When Rh5PdAl4 (P4/mmm, No. 123) is calculated with r2SCAN, the interband ε2 (0.5 eV) is 58, the interband ε2 (0.75 eV) is 44, the interband ε2 (1 eV) is 36, the interband ε2 (1.25 eV) is 32, the interband ε2 (1.5 eV) is 25 and the interband ε2 (2 eV) is 18.
When Sc4NiRh2Au (R-3m, No. 166) is calculated with r2SCAN, the interband ε2 (0.5 eV) is 45, the interband ε2 (0.75 eV) is 21, the interband ε2 (1 eV) is 9.1, the interband ε2 (1.25 eV) is 6.6, the interband ε2 (1.5 eV) is 7.5 and the interband ε2 (2 eV) is 7.3.